ThRh2Si2 (I4/mmm) by r2SCAN meta-GGA => magnetization M 0.0 μB per atom